Computed values

crystal  symmetry  system  method  remark  result
Pd2Si  P-62m  diffusion of interstitial osmium  optB86b-vdW on r²SCAN geometries  not checked against measurements; the whole cell distorts, so it may depend on the cell's size  barrier to migration parallel to the (001) plane 2.30 eV; E_m (3D) 3.14 eV; dissolution energy of Os at the rate-limiting saddle point (reference: bulk osmium) 4.15 eV; diffusion barrier between interstitial sites, excluding paths that rest on a host atom's site 2.87 eV
IrSi  Pnma  vacancy-assisted lithium migration, Si sublattice, paired with V_Si, lattice parameters b < a < c  PBEsol on r²SCAN geometries  not checked against measurements; activation energies built on it missed their lab check  migration barrier E_m (∥ [010]) 0.81 eV; upper bound on the migration barrier for three-dimensional diffusion 1.61 eV; highest saddle-point energy for solute jumps, relative to the most stable solute–vacancy pair 0.18 eV
VN  P-6m2  diffusion of interstitial platinum  optB86b-vdW on r²SCAN geometries  not checked against measurements  E_m (3D) 1.16 eV; dissolution energy of Pt at the rate-limiting saddle point (reference: bulk platinum) 14.83 eV
diffusion of the pair of substitutional Sn and a vacancy on Al sites along the (211) twin boundary in θ-CuAl2  -  -  RPBE  not checked against measurements; a lower path may exist  ΔE_m ([01-1]) 1.06 eV; migration barrier in the plane, perpendicular to [01-1] 1.06 eV; lowest-direction migration energy relative to bulk 0.32 eV; migration barrier in the easiest direction minus the bulk's, plus the segregation energy -0.35 eV
Mo3Si  Pm-3n  Sn migration by the vacancy mechanism, on Mo's site, paired with a vacancy of Mo  DFT-r2SCAN  not checked against measurements; an upper bound; activation energies built on it missed their lab check  migration barrier E_m (∥ [010]) 3.51 eV; upper bound on the migration barrier for three-dimensional diffusion 3.74 eV; highest saddle-point energy for solute jumps, relative to the most stable solute–vacancy pair 1.98 eV
diffusion of the pair of substitutional Cl and a vacancy on Si sites along the (211) twin boundary in C11b WSi2  -  -  DFT-PBEsol  not checked against measurements  ΔE_m ([1-20]) 2.17 eV; ΔE_m ([21-5]) 2.17 eV; lowest-direction migration energy relative to bulk 0.81 eV
BN  F-43m  S migration by the vacancy mechanism, path: the lowest for long-range travel, on N's site, paired with a vacancy of N, charge +2  DFT-HSE06  the pair may not be bound; not checked against measurements  E_mig 7.35 eV; ΔV_m (> 0 if the migration barrier rises under compression) 3.3 Å3; rate of change of the diffusion barrier with equibiaxial tensile strain in the (001) plane, lowest value over orientations -365 meV/%; biaxial strain sensitivity of the activation energy for migration, (001) plane, tension positive, signed maximum over orientations 253 meV/%; minimum strain derivative of the migration barrier over orientations, uniaxial stress along [110] (tensile strain positive) -250 meV/%; (∂E_m/∂ε)_max over orientations, uniaxial stress along [110], tension positive 180 meV/%
HfC  Fm-3m  vacancy-assisted cadmium migration, on the C sublattice, in a pair with one C vacancy  RPBE on r²SCAN geometries  not checked against measurements; activation energies built on it missed their lab check  E_m (3D) 3.57 eV; highest saddle-point energy for solute jumps, relative to the most stable solute–vacancy pair 2.24 eV
TiAlN2  I4_1/amd  vacancy-assisted palladium migration, alloy with ordered site occupancy, diffusing atom at a N lattice site, forming a pair with a missing N atom  optB86b-vdW on r²SCAN geometries  not checked against measurements; activation energies built on it missed their lab check  barrier to migration parallel to the (001) plane 3.52 eV; upper bound on the migration barrier for three-dimensional diffusion 3.80 eV; highest saddle-point energy for solute jumps, relative to the most stable solute–vacancy pair 1.42 eV
MoP  P-6m2  vacancy-assisted silicon migration, on the P sublattice, in a pair with one P vacancy  optB86b-vdW on r²SCAN geometries  not checked against measurements; activation energies built on it missed their lab check  barrier to migration parallel to the (001) plane 1.92 eV; upper bound on the migration barrier for three-dimensional diffusion 4.27 eV; highest saddle-point energy for solute jumps, relative to the most stable solute–vacancy pair 1.55 eV
NbC  Fm-3m  Be migration by the vacancy mechanism, on C's site, paired with a vacancy of C  DFT-r2SCAN  not checked against measurements; sensitive to the numerical settings; activation energies built on it missed their lab check  E_m (3D) 2.37 eV; highest saddle-point energy for solute jumps, relative to the most stable solute–vacancy pair 2.23 eV
TaN  P-6m2  Bi migration by the vacancy mechanism, on N's site, paired with a vacancy of N  DFT-r2SCAN  not checked against measurements; a structure wasn't relaxed in its final electronic state; activation energies built on it missed their lab check  barrier to migration parallel to the (001) plane 4.70 eV; upper bound on the migration barrier for three-dimensional diffusion 5.94 eV; highest saddle-point energy for solute jumps, relative to the most stable solute–vacancy pair 3.82 eV